First-principles data

Formula	System	Functional	Remark	Result
α-cristobalite SiO₂(101) with 4.9 single Si-OH groups per nm²	reaction O-Mo(NtBu)2(NMe2)* → O-Mo(NtBu)(NMe2)(NH)* + Me2C=CH2 (alkene elimination; following O-H* + Mo(NtBu)2(NMe2)2 → O-Mo(NtBu)2(NMe2)* + HNMe2; the grafted Mo is bonded to one O of the surface), periodic surface cell, 1.63 nm²	ωB97M-V//r²SCAN+rVV10	not checked against measurements; a lower path may exist	reaction barrier starting from an intermediate, E_act 2.39 eV; Ea,rev (from an intermediate) 0.91 eV; effective energy barrier including the desorption step (largest climb from any state to any later state) 2.39 eV
Cl-passivated Si(100)-2×1 with each dimer atom bonded to one Cl	reaction Cl* + aniline → NHPh* + HCl, simulation cell cross-section 1.18 nm²	HSE06-D3(BJ)//r²SCAN+rVV10	r2SCAN+rVV10 missed its lab check on barriers; the saddle may be that of another motion	reaction barrier from the adsorbed state 0.85 eV; transition-state energy referenced to the reactants at infinite separation 0.43 eV